Q: What does rev-vdW-DF2 give for the reaction Ni(iPr-amd)2* → Ni(iPr-amd)* + iPr-amd* on Ni/Si-terminated NiSi(111) precovered with 2.6 H per nm² (1.54 nm² cell, iPr-amd: N,N'-diisopropylacetamidinate) (remark: this method missed its lab check on clean surfaces' barriers; the layer rearranges into a higher form than its reference, and a lower one may exist)?
A: The energy barrier for the surface reaction from the adsorbed initial state is 0.09 eV.